{"formula": "Sr3Ni2Ga3", "sg": "C2/m", "xc": "r2SCAN", "elastic tensor component C11 [GPa]": 70.0, "elastic tensor component C12 [GPa]": 41.2, "elastic tensor component C13 [GPa]": 13.6, "elastic tensor component C22 [GPa]": 82.0, "elastic tensor component C23 [GPa]": 22.0, "elastic tensor component C33 [GPa]": 75.8}
{"formula": "C3La3W", "sg": "Cmcm, orthorhombic", "xc": "r2SCAN", "volume per atom [Å³/atom]": 20.2}
{"formula": "CsFeF4", "sg": "Pmma", "xc": "r²SCAN+U", "G-modulus [GPa]": 27.0, "Young's modulus (Y) [GPa]": 68.3, "Poisson's ratio ν": 0.27, "density [g/cm3]": 4.38, "inverse volume compressibility [GPa]": 46.3, "universal anisotropy factor A_U": 1.2}
{"formula": "ITe2", "sg": "Pnma, orthorhombic", "xc": "r²SCAN+rVV10", "energy separation between the two highest valence bands [eV]": 0.00}
{"formula": "MoRe2Te4", "sg": "P1, triclinic", "xc": "r²SCAN+rVV10", "E_hull [meV per atom]": 8, "cohesive energy [eV atom⁻¹]": 4.79, "density [g/cm3]": 9.23, "formation energy with SOC [eV atom⁻¹]": -0.187}
{"formula": "CoHf4P", "sg": "P4/mcc, tetragonal", "xc": "r2SCAN", "DOS at E_F with SOC [per eV per atom]": 0.80, "cohesive energy E_c including the spin-orbit interaction [eV atom⁻¹]": 5.97}
{"formula": "ClSeV", "sg": "C2/m, monoclinic", "xc": "r²SCAN+rVV10", "electron band mass [m₀]": 4.10}
{"formula": "CdCs2H4", "sg": "Pnma, orthorhombic", "xc": "r2SCAN", "nearest-neighbour Cd–H distance [angstrom]": 1.83, "nearest-neighbour Cs–H distance [angstrom]": 3.08}
{"formula": "InF3", "sg": "Cmcm", "lab value": "InF3 (R-3c): band gap 8.2 eV", "xc": "r2SCAN", "theoretical smallest valence-to-conduction band separation at the same k-point [eV]": 5.24}
{"formula": "Ac2CrO6", "sg": "C2/c", "xc": "r²SCAN shifted to the HSE06 gap", "refractive index n (λ → ∞)": 2.14, "electronic dielectric constant": 4.56, "index of refraction n for 589 nm light": 2.23, "long-wavelength birefringence": 0.036, "birefringence (λ = 589 nm)": 0.051, "V_d": 14}
{"formula": "C5H8N2O5", "sg": "P-1, triclinic", "xc": "r²SCAN+rVV10", "N 2p orbital occupancy per atom": 4.0, "occupied N 2p band center relative to the valence band maximum [eV]": -4.87}
{"formula": "RbYSe2", "sg": "P63/mmc", "xc": "r²SCAN+rVV10", "E_hull [meV per atom]": 0.0, "cohesive energy [eV atom⁻¹]": 4.69, "density [g/cm3]": 4.58}